Task: estimate the r2SCAN+rVV10 result for TcBr4 in P2/m.
Answer: net spin moment 0.00 μB/atom